When a (321)-oriented AlPtZr4 surface [I422] is calculated with r2SCAN, the surface energy γ is 1.85 J/m2.
When the (112) surface of Mn3Si4 [I4/mmm] is calculated with r2SCAN, the surface energy γ is 1.54 J/m2.
We ran r2SCAN+rVV10 on the (11-20) surface of Zr2Te3 [R-3] and found that its surface energy γ is 0.76 J/m2.
We ran r2SCAN+rVV10 on the (10-14) surface of Mg2Ni3Si [R-3m] (no spin) and found that its surface energy γ is 2.18 J/m2.
When the (001) surface of Rb2UO4 [I4/mmm] is calculated with r2SCAN+rVV10, the surface energy γ is 0.26 J/m2.
We ran r2SCAN on the (301) surface of Sm2ErGa2 [P4/mbm] and found that its surface energy γ is 1.26 J/m2.
When the (201) surface of Pr3Si2 [P4/mbm] is calculated with r2SCAN, the surface energy γ is 1.00 J/m2.
When a (105)-oriented ZnCuKTe2 surface [I-4m2] is calculated with r2SCAN+rVV10, the surface energy γ is 0.35 J/m2.
When a (211)-oriented RuGaO4 surface [I41md] is calculated with r2SCAN (remark: may be polar), the surface energy γ is 1.35 J/m2.
When a (112)-oriented Ga2ZnGeN4 surface [I-42m] is calculated with r2SCAN+rVV10 (remark: may be polar), the surface energy γ is 2.75 J/m2.
We ran r2SCAN+rVV10 on a (10-10)-oriented Bi3GaNd5 surface [P63/mcm] and found that its surface energy γ is 0.91 J/m2.
When a (001)-oriented Pd3B surface [Pnma] is calculated with r2SCAN, the surface energy γ is 1.48 J/m2.
We ran r2SCAN+rVV10 on a (010)-oriented GaLa2Te surface [Cmcm] and found that its surface energy γ is 0.47 J/m2.
We ran PBEsol on the (121) surface of Ni8GaAs2 [Immm] (no spin) and found that its surface energy γ is 1.77 J/m2.
We ran PBEsol on a (100)-oriented ordered TiGe0.75Si0.25 surface [P21/m] and found that its surface energy γ is 1.67 J/m2.
We ran r2SCAN+rVV10 on a (010)-oriented InTe2 surface [Cmcm] and found that its surface energy γ is 0.47 J/m2.
When the (100) surface of Cu8ScIn7Se8S8 [C2] is calculated with r2SCAN, the surface energy γ is 0.47 J/m2.
We ran r2SCAN on a (10-12)-oriented Al2Co3Fe surface [P-3m1] and found that its surface energy γ is 2.39 J/m2.
We ran r2SCAN on a (100)-oriented SnRuCe surface [C2/m] and found that its surface energy γ is 0.78 J/m2.
We ran r2SCAN on the (112) surface of CaAg2Au [I4/mmm] and found that its surface energy γ is 0.73 J/m2.
When a (111)-oriented Ir2Sr13 surface [P-1] is calculated with r2SCAN, the surface energy γ is 0.35 J/m2.
When the (10-14) surface of Sc8Ti9RhB36 [R-3m] is calculated with r2SCAN, the surface energy γ is 3.11 J/m2.
We ran r2SCAN on the (001) surface of Sr2SnO4 [Cmce] and found that its surface energy γ is 1.05 J/m2.
We ran r2SCAN on a (001)-oriented PdPrKO3 surface [C2/m] and found that its surface energy γ is 0.45 J/m2.